formula  space group  system  theory  result
zinc-blende CdS  F-43m  uniaxial [001] strain of +1%, laterally clamped  DFT-r2SCAN  E(ε) − E(0) 0.375 meV atom⁻¹; stress along the uniaxial loading direction (positive for tension) 0.739 GPa
La2AgPt5Al4  Cmmm  -  DFT-PBEsol  GH 73.40 GPa; VRH Young's modulus 188.8 GPa; highest zone-center phonon frequency of the computed cell 394.5 cm^-1; energy relative to the composition-weighted average of LaAg3Al2 and LaPt3Al2 in their P6/mmm forms 11.01 meV atom⁻¹; Poisson's ratio (Hill) 0.286; polycrystalline longitudinal elastic wave velocity vl 4.676 km/s